Computed values

r2SCAN predicts that Bi on H-terminated diamond(111) has a specific interface energy γ_i of -0.62 J/m^2.
r2SCAN gives PdSi on GaAs(001) a specific interface energy γ_i of 0.83 J/m^2.